DFT results

CrRuCo4Al2 (R-3m)
functional: HSE06
remark: doubtful: the cell isn't fully relaxed
energy of formation: -0.25 eV/atom

TaMo2CN2 (No. 156)
functional: PBEsol
energy of formation: -0.66 eV/atom

AgRu (P4/mmm)
functional: WC
energy of formation: 0.65 eV/atom

ReSn3S6Se2 (Pm)
functional: LDA
remark: doubtful: it includes the strain energy of another functional's geometry
energy of formation: -0.51 eV/atom

Zr4C3O (R-3m)
functional: SevenNet-0 (machine-learned potential)
energy of formation: -1.35 eV/atom

NaGe6 (No. 63)
functional: PBEsol
energy of formation: -0.01 eV/atom

Ta3CrAl2C2 (No. 156)
functional: r2SCAN
energy of formation: -0.45 eV/atom

TaTiPt10 (C2/m)
functional: SevenNet-l3i5 (machine-learned potential)
energy of formation: -0.62 eV/atom